amorphous HfO2 with 6.7 OH/nm², trimethylgallium adsorbed on a full inhibitor layer of aniline (bound by aniline + OH* → C6H6N* + H2O; 4.2 per nm²), 1.19 nm² cell by rev-vdW-DF2//r2SCAN+rVV10 (remark: not checked against measurements; one patch of a glass that a learned potential made) -> molecular adsorption energy, E(surface + molecule) − E(surface) − E(molecule) -0.45 eV
pristine Ru(0001), bis(cyclopentadienyl)cobalt adsorbed on a full inhibitor layer of butanethiol (bound by BuSH → C4H9S* + ½ H2; 5.7 per nm²), less one molecule per cell,, 1.57 nm² cell by optB88-vdW//r2SCAN+rVV10 (remark: not checked against measurements) -> molecular adsorption energy, E(surface + molecule) − E(surface) − E(molecule) -0.67 eV